Simulation summary

PtIr2O6 [#136]
functional: GGA-PBEsol
enthalpy of formation: -0.76 eV per atom

LuCuO2 [#131]
functional: r²SCAN
enthalpy of formation: -2.29 eV per atom

ScSbO3 [#148]
functional: vdW-DF-cx
enthalpy of formation: -2.48 eV per atom

BaTiNb2N4 [P4/nmm]
functional: r²SCAN
enthalpy of formation: -1.29 eV per atom

Sc8C3P4 [#166]
functional: r²SCAN
enthalpy of formation: -1.03 eV per atom

Sr6YFe(BO3)6 [#148]
functional: r2SCAN+U
enthalpy of formation: -3.10 eV per atom

NbMn [#221]
functional: r²SCAN
enthalpy of formation: 0.02 eV per atom

Sr9HO8 [I4/mmm]
functional: r2SCAN+rVV10
enthalpy of formation: -2.69 eV per atom

SrSb4Se4 [#164]
functional: vdW-DF-cx
enthalpy of formation: -0.57 eV per atom

L12 Mn3Sb [#221]
functional: r²SCAN
enthalpy of formation: -0.08 eV per atom

LiMgGa [#62]
functional: r²SCAN
enthalpy of formation: -0.21 eV per atom

K2AgAlAs2 [#72]
functional: HSE
enthalpy of formation: -0.51 eV per atom

TlTiVO5 [#19]
functional: r2SCAN+U
enthalpy of formation: -2.45 eV per atom

beta-Ga2O3
functional: r2SCAN+rVV10
enthalpy of formation: -2.15 eV per atom
measured: formation enthalpy -1089.1 kJ/mol (monoclinic, 298 K)

CuMnCrO4 [#91]
functional: r2SCAN+U
enthalpy of formation: -1.81 eV per atom

TeO2 [#19]
functional: r2SCAN+D4
enthalpy of formation: -1.10 eV per atom
measured: TeO2 (P41212): formation enthalpy -77.58 kcal/mol (291 K)

Ba2MgSb2O8 [#12]
functional: r²SCAN
enthalpy of formation: -2.32 eV per atom

K4MgP14 [P1], no spin
functional: r²SCAN
enthalpy of formation: -0.41 eV per atom

Cs2P4O11 [#42]
functional: HSEsol
enthalpy of formation: -2.29 eV per atom

TiSe3O8 [#206]
functional: r2SCAN+rVV10
enthalpy of formation: -1.38 eV per atom

Ga7AsN8 [#36]
functional: r2SCAN+rVV10
enthalpy of formation: -0.56 eV per atom

Ge5P6 [C2/m]
functional: HSE
enthalpy of formation: -0.02 eV per atom

LiTl2CrF6 [#225]
functional: r²SCAN
enthalpy of formation: -2.71 eV per atom

Nb4C3O2 [#164]
functional: r²SCAN
enthalpy of formation: -1.22 eV per atom